| compound | space group | functional | calculated band gap [eV] |
|---|---|---|---|
| LaMgNi2 | Pnma | DFT-r2SCAN | 0.00 |
| Ba4BrI2Ir | P2/m | r2SCAN+rVV10 | 0.00 |